DFT results

We ran r²SCAN on Rb2LiPO4 (space group Cmc21) and found that its depth of the self-trapped hole's level is 2.16 eV and its hole self-trapping energy is 0.82 eV.